1. amorphous SiO₂ with 4.1 OH per 100 Å² of surface, reaction benzotriazole → C6H4N3* + H* (by N-H scission, opening one of the surface's Si-O bonds), 1.45 nm² periodic slab, gas held at 10 Pa: transition-state theory on r2SCAN+rVV10 (remark: this method missed its lab check on sticking probabilities; one patch of a glass that a learned potential made; the product can fall back, so it assumes a further step that takes 1 s; the slab has a lower form; with estimated vibrations) log10 of the site-normalised net rate (s⁻¹) at 150 °C, parallel reactions not considered -11.1, log10 of the site-normalised net rate (s⁻¹) at 250 °C, parallel reactions not considered -10.6, log10 of the site-normalised net rate (s⁻¹) at 350 °C, parallel reactions not considered -11.3, log10 of the site-normalised net rate (s⁻¹) at 450 °C, parallel reactions not considered -11.8
2. missing O atom near the interface of amorphous SiO₂ with amorphous InGaZnO₄, 2.2 Å from interface 2 on the amorphous InGaZnO₄ side: HSE06 (remark: one site in one model; one charge is only metastable; the glass itself may hold the carrier; the defect moves or rebonds away from this site; an unsure charge correction; a lower structure may be missing; this method missed its lab check) Et − Ev (+2/+1), a-InGaZnO₄ 3.43 eV, Et − Ev (+2/0), a-InGaZnO₄ 2.77 eV
3. reaction Zr(NH₂)₂(g) + e⁻ → Zr(NH₂)⁺(g) + NH₂⁻(g) + e⁻: ωB97M-V//ωB97X-D3(BJ) (remark: not checked against measurements; a ground state's spin is unsure; spin-contaminated) minimum energy thermochemically required for the reaction at 0 K 9.64 eV
4. W in place of one Si atom in the top plane of the Si-terminated MnP-type RhSi(011) surface, axes b < a < c: BEEF-vdW on rescaled rev-vdW-DF2 geometries (remark: the same calculation in rev-vdW-DF2 missed its lab check on pure metals; magnetic, but relaxed without spin) substitution energy E_sub (W on the Si site, elemental solid reference states) 3.68 eV
5. pristine (110) facet of rutile-type TiO₂, C atom (in C6H18HfN3; bonded to 3 H and N; one of 6 alike) of the adsorbed product of the step Hf(NMe2)4 → Hf(NMe2)3* + NMe2*, adsorbate coverage of 0.87 per nm²: r2SCAN on r2SCAN+rVV10 geometries (remark: the product may have lower forms) ground-state Bader charge of C 0.33 e, Bader charge of C with the core hole (hole charge included) -0.79 e, core-hole-induced increase in the adsorbate's Bader electron count (overestimates CT) 0.20, max–min spread in initial-state C 1s chemical shifts among like atoms 0.41 eV
6. organosilicate glass (SiCOH) with CH2 as a quarter of its bridges (modelled as Si32C16O48H32), one Ar atom: transition-state theory on r2SCAN+rVV10 (remark: not checked against measurements; the glass is a bond-switching model; uncertain by an order of magnitude or more; a real film may be far more permeable) log10 of the permeation coefficient in mol/(m·s·Pa) (low-pressure limit, 200 °C, median of 5 cells) -20.5, log10 of the permeation coefficient in mol/(m·s·Pa) (low-pressure limit, 400 °C, median of 5 cells) -18.4
7. layered hexagonal (held flat) Al0.75Sc0.25N with Zr on 12.5% of the cation sites and compensating vacancies on 4.17% of the cation sites, stress-free, one quasi-random Al28Sc12Zr6N48 cell: PBEsol (remark: not checked against measurements) relative energy with respect to the wurtzite phase 39.6 meV per formula unit
8. AlN(10-10), with one NH2 on each top Al and one H on each top N, surface N atom (bonded to 2 H and Al, and to Al of the adsorbate; donating 2 H bonds to N; level with the adsorbate-free surface's top heavy atom) beside the adsorbed product of the step N-AlMeCl* + NH3 → N-AlCl(NH2)* + CH4 (earlier: AlMe2Cl monomer binds at N-H and loses Me as CH4), coverage 1.08 per nm²: PBEsol ΔSCF on r2SCAN+rVV10 geometries (remark: its lab check passed, but had no case like this; the product may have lower forms) EB(N 1s) (adsorbate-free surface E_vac = 0, calibrated to one experimental line) 402.76 eV, N 1s BE shift from the substrate signal 1.82 eV
9. a-Al₃Li, quenched from the melt: r2SCAN on PBEsol geometries (remark: a learned potential made the glass) approximate Al contribution to the projected density of states at the Fermi level 84 %, approximate Li contribution to the projected density of states at the Fermi level 16 %
10. amorphous InGaZnO₄ with a low mass density of 5.53 g cm⁻³, O atom (bonded to 3 In and 1 Zn; 3.52 Å from the defect) at an O vacancy (charge +2; the missing O was bonded to 1 Ga and 2 Zn; nearest metals Zn at 2.3 Å, Ga at 2.3 Å, Ga at 3.0 Å, Zn at 3.2 Å and Ga at 3.8 Å): LAK on r2SCAN geometries (remark: such values missed their lab check; a learned potential made the glass; includes a lasting rearrangement of the glass) ¹⁷O quadrupole coupling constant (C_Q) -3.27 MHz
11. amorphous In-Ga-Zn oxide (In:Ga:Zn = 1:2:1), In atom (with a share of the trapped electrons; neighbours O at 2.14, 2.15, 2.21 and 2.41 Å; nearest metal Ga at 2.67 Å; 1.85 Å from the defect) at an O vacancy holding one H (charge -1; as H on metal; the missing O was bonded to 2 In and 1 Ga; nearest metals Ga at 1.6 Å, In at 1.9 Å, In at 2.3 Å, In at 3.2 Å and Zn at 3.3 Å): r2SCAN (remark: not checked against measurements; a learned potential made the glass; metals trap two of the electrons, and in HSE06 such forms are almost never as stable as charge +1; without the cell's charged background, about 0.2 eV higher per unit of positive charge; with the core hole its sign may differ) initial-state ΔBE(In 1s) vs. the In mean in the defect-free film 0.19 eV, defect-induced initial-state shift in the In 1s binding energy of the same atom 0.36 eV
12. TaN [P-6m2], C trapped at a vacancy of Ta: RPBE on rescaled r2SCAN geometries (remark: not checked against measurements) log10 of the vacancy concentration per host atom required to trap 50% of the C at 100 °C -35.4, log10 of the vacancy concentration per host atom required to trap 50% of the C at 400 °C -19.6, log10 of the vacancy concentration per host atom required to trap 50% of the C at 800 °C -12.3